Compound, Space group, System, Theory, Remark, Result
Sr2AgAuBi2, #115, uniaxial strain ε = +2% along [100], hybrid DFT (HSE06), -, "ΔE vs. the undeformed cell 1.666 meV/atom; uniaxial stress (+ tensile, − compressive) 0.858 GPa"
MnBi2O6, #162, -, r²SCAN+rVV10, doubtful: it includes the strain energy of another functional's geometry, ΔEf -1.20 eV/atom
SrLaCuS3, #63, uniaxial strain ε = +1.6% along [010], PET-OMAD-S (machine-learned potential), -, "ΔE vs. the undeformed cell 0.748 meV/atom; uniaxial stress (+ tensile, − compressive) 0.673 GPa"
C2H6Cd, #14, -, r²SCAN+D3(BJ), -, electron effective mass m* 0.76 m_0